First-principles data

| Compound | System | Functional | Remark | Mean differential reaction energy over the range from zero to this coverage [eV] |
|---|---|---|---|---|
| OH/H-terminated Ge(100)-(2×1), one OH and one H per dimer with the OH all on one side of the row, with 3.1 OH per nm² replaced by Cl | reaction OH(surface) + 1/2 Cl2(g) → Cl(surface) + 1/2 O2(g) + 1/2 H2(g), 1.28 nm^2 surface supercell | r2SCAN+rVV10 | this method missed its lab check on metals | 0.92 |